Simulation summary

Crystal  Symmetry  Functional  Result
ScNbB4  Immm  r²SCAN  phonon-limited resistivity at 300 K 8 μΩ cm
CaCeAs₂  R3̄m  r²SCAN  shear modulus 37 GPa; Young's modulus 93 GPa